(110)-oriented Sr2CaBN3 surface [P4/mmm], t_film = 13.0 Å
functional: LDA
remark: doubtful: it includes the strain energy of another functional's geometry
surface energy: 0.6 J/m2

Fr5Br4I [Immm], (100) surface, 7.9 Å film
functional: PBEsol
surface energy: 0.2 J/m2

SrMgSn [Pnma], (001) surface, 13.1 Å film
functional: r²SCAN
surface energy: 0.7 J/m2

(101)-oriented SrCo2Sb2 surface [I4/mmm], t_film = 12.0 Å
functional: PET-OMat-S (machine-learned potential)
surface energy: 0.7 J/m2

Ag2SiTe3 [Imm2], (010) surface, 19.4 Å film
functional: SCAN
remark: doubtful: it includes the strain energy of another functional's geometry
surface energy: 0.2 J/m2

(001)-oriented YPo surface [Fm-3m], t_film = 12.5 Å
functional: HISS
remark: doubtful: it includes the strain energy of another functional's geometry
surface energy: 0.1 J/m2

(0001)-oriented Co2Ni3Cu surface [P-3m1], t_film = 12.1 Å
functional: r2SCAN+rVV10
remark: doubtful: it includes the strain energy of another functional's geometry
surface energy: 2.2 J/m2

(110)-oriented KAuC2 surface [P4/mmm], t_film = 14.9 Å
functional: r²SCAN
surface energy: 0.2 J/m2

(110)-oriented IrCuO4 surface [I4_1md], t_film = 4.4 Å
functional: PBEsol
surface energy: 1.1 J/m2

(100)-oriented CuAl2AsSe2 surface [I-4m2], t_film = 9.9 Å
functional: r²SCAN
surface energy: 0.7 J/m2

(100)-oriented BaAg2Al2 surface [I4/mmm], t_film = 8.9 Å
functional: LDA
remark: doubtful: it includes the strain energy of another functional's geometry
surface energy: 1.0 J/m2

Fe2Pt2Ni5 [C2/m], (001) surface, 18.7 Å film
functional: r²SCAN
surface energy: 1.7 J/m2

(001)-oriented HfPtGe surface [Pnma], t_film = 19.1 Å
functional: mBEEF
remark: doubtful: it includes the strain energy of another functional's geometry
surface energy: 2.2 J/m2

(11-20)-oriented CsO3Cl surface [R3m], t_film = 9.5 Å
functional: AM05
surface energy: 0.1 J/m2

Ta2W4Mo [Cm], (010) surface, 11.2 Å film
functional: HSE06
remark: doubtful: it includes the strain energy of another functional's geometry
surface energy: 3.4 J/m2

(010)-oriented Cd2HgS2Te surface [Imm2], t_film = 12.9 Å
functional: LDA
remark: doubtful: it includes the strain energy of another functional's geometry
surface energy: 0.6 J/m2